DFT results

PBEsol run on Zr₂NiSi₂ (zirconium nickel silicide) (Immm) finished: formation energy from the elements = -1.0 eV atom⁻¹
r2SCAN run on Y2Au2Ga (Cmmm) finished: formation energy from the elements = -0.8 eV atom⁻¹
MS2 run on CsAlSi (P-6m2) finished: formation energy from the elements = 0.0 eV atom⁻¹
HSE06 run on CuIn₂Cl₄ (copper indium chloride) (C2/m) (remark: doubtful: it includes the strain energy of another functional's geometry) finished: formation energy from the elements = -0.8 eV atom⁻¹
HSE06 run on Cd2ZnHgTe4 (Pm) finished: formation energy from the elements = -0.5 eV atom⁻¹
HSE06 run on LaPd3Au2 (P6/mmm) (remark: doubtful: it includes the strain energy of another functional's geometry) finished: formation energy from the elements = -0.7 eV atom⁻¹
LDA run on ZnHfO₃ (zinc hafnium oxide) (Pnma) (remark: doubtful: it includes the strain energy of another functional's geometry) finished: formation energy from the elements = -3.0 eV atom⁻¹
r2SCAN+rVV10 run on Zr3Mn3Co3SiGe2 (Imm2) (remark: doubtful: it includes the strain energy of another functional's geometry) finished: formation energy from the elements = -0.3 eV atom⁻¹
vdW-DF2 run on GaO₂SSb (P4mm) finished: formation energy from the elements = -1.3 eV atom⁻¹
SG4 run on Ba3SrGe2Te8 (Pm) finished: formation energy from the elements = -1.0 eV atom⁻¹
PBEsol run on MgCrO₂ (magnesium chromium oxide) (P4/mmm) (remark: not the ground state) finished: formation energy from the elements = -1.9 eV atom⁻¹
rev-vdW-DF2 run on Rh₂CuSi (rhodium copper silicide) (Fm3̄m) finished: formation energy from the elements = -0.4 eV atom⁻¹
HSE06 run on ordered Ta₀.₅Nb₂.₅Ir (I4/mmm) finished: formation energy from the elements = -0.3 eV atom⁻¹
PET-MAD-S 1.6 (machine-learned potential) run on B₃InN₄ (Pm) finished: formation energy from the elements = -0.6 eV atom⁻¹
PBEsol run on BeCuAs (beryllium copper arsenide) (R3̄m) finished: formation energy from the elements = 0.0 eV atom⁻¹
r2SCAN run on La-In compound La₅In (P4/mmm) finished: formation energy from the elements = -0.2 eV atom⁻¹